DFT results

underdense amorphous InGaZnO<sub>4</sub> of density 4.75 g/cm³, Ga atom (neighbours O at 1.81, 1.81 and 1.85 Å; H at 1.65 Å; nearest metal In at 2.95 Å; 1.65 Å from the defect) at an O vacancy holding one H (charge -1; as H on metal; the missing O was bonded to 2 In and 1 Ga; nearest metals Ga at 1.9 Å, In at 2.0 Å, In at 3.1 Å, Zn at 3.1 Å and In at 3.8 Å) by HSE06 ΔSCF on r²SCAN geometries (remark: not checked against measurements; a learned potential made the glass; it may ionize in a larger cell; metals trap two of the electrons, and in HSE06 such forms are almost never as stable as charge +1; without the cell's charged background, about 0.2 eV higher per unit of positive charge) -> Ga 2p BE shift vs. mean Ga BE of the defect-free film 0.20 eV